DFT results

According to DD-r²SCAN, C on O's site in monoclinic ZrO2 (space group P21/c) (on the O site with 4 Zr neighbours at a mean 2.21 Å, net spin 0 μB at charge 0 and 1 μB at charge -1, in a metastable form at charge 0) (remark: one charge is never the lowest (negative U)) has a generalized coordinate change ΔQ, charge states 0/-1 of 5.91 amu^½ Å and a largest atomic displacement between the 0 and -1 charge states of 0.93 Å.

According to DD-r²SCAN, a native carbon interstitial paired with silicon-site scandium in 4H-CSi (space group P63mc, no. 186) (Si site with quasi-cubic stacking, spin magnetic moments of 1 μB in the 0 charge state and 0 μB in the -1 charge state, with the -1 state in a metastable atomic configuration) has a generalized coordinate change ΔQ, charge states 0/-1 of 1.10 amu^½ Å and a largest atomic displacement between the 0 and -1 charge states of 0.10 Å.

At the HISS level, As on Si's site next to C on O's site in alpha-quartz SiO2 (space group P3221) (net spin 0 μB at charge -1 and 1 μB at charge -2, in a metastable form at charge -1) (remark: it has rearranged away from the named sites; one charge is never the lowest (negative U); the pair isn't bound at some charges) shows a generalized coordinate change ΔQ, charge states -1/-2 of 5.56 amu^½ Å and a largest atomic displacement between the -1 and -2 charge states of 0.47 Å.

At the HSE level, an H interstitial near the interface of pseudomorphic In0.5Ga0.5P with GaAs(001) (4.2 Å deep in GaAs (interface 1), coordination 1 As + 1 Ga in charge state +1, 1 Ga in charge state -1) (remark: one site in one model; a metastable level; this method missed its lab check; includes rebonding) shows an offset ΔQ of the potential energy minima in the configuration coordinate diagram, 0/-1 of 9.7 amu^½ Å.

According to DD-r²SCAN, a missing aluminum atom paired with aluminum-site zinc in AlN (total magnetic moment 3 μB for q = +1 and 2 μB for q = 0) (remark: the same atoms are lower as another defect; the spin is unsure; may be a broken-symmetry spin state) has a generalized coordinate change ΔQ, charge states +1/0 of 2.07 amu^½ Å and a largest atomic displacement between the +1 and 0 charge states of 0.23 Å.

At the HISS level, Ni on La's site in hexagonal La2O3 (space group P-3m1) (net spin 1 μB at charge -2 and 0 μB at charge -3) (remark: it has rearranged away from the named sites; a lower electronic state was found) shows a generalized coordinate change ΔQ, charge states -2/-3 of 5.35 amu^½ Å and a largest atomic displacement between the -2 and -3 charge states of 0.53 Å.

At the HSE level, O interstitial near the HfO2–Si(001) interface (0.7 Å into the Si from interface 1, the upper (001) face of Si against HfO2, bonded to 2 Hf + 1 Si at charge 0, bonded to 3 Hf at charge -2) (remark: one site in one model; one charge is only metastable; includes a wider rearrangement of the stack; the defect moves or rebonds away from this site; not converged with the cell's size; its depth differs with its charge; this method missed its lab check; includes rebonding) shows an offset ΔQ of the potential energy minima in the configuration coordinate diagram, 0/-2 of 22.4 amu^½ Å.

At the DD-r²SCAN level, chlorine in an interstitial position paired with germanium at a substitutional site in Si (total magnetic moment 0 μB for q = +1 and 1 μB for q = 0) (remark: the pair isn't bound at some charges) shows a generalized coordinate change ΔQ, charge states +1/0 of 1.52 amu^½ Å and a largest atomic displacement between the +1 and 0 charge states of 0.21 Å.